First-principles data

PBEsol run on ZnIn2Se4 (P-42m), +2% biaxial strain in (001), no Poisson relaxation (remark: without LO-TO splitting) finished: highest-frequency Γ mode without LO–TO splitting = 202 cm⁻¹